formula	space group	method	hole conductivity effective mass (directional harmonic mean) [mₑ]
CsLi3Ta4O12	Im-3	DFT (r2SCAN)	0.942